| Crystal | Space group | Theory | Result |
|---|---|---|---|
| InSbS | Cm | r2SCAN+rVV10 shifted to the HSE06 gap | index of refraction at 589 nm for light polarized perpendicular to the ab-plane 3.68; refractive index nb at 589 nm 3.93; refractive index for 589 nm light polarised parallel to the a-axis 4.31 |
| BaNi2(PO4)2 | R-3 | r2SCAN+U shifted to the HSE06 gap | index of refraction at 589 nm for light polarized perpendicular to the c-axis 1.76; real part of the refractive index for E ∥ c at 589 nm 1.75 |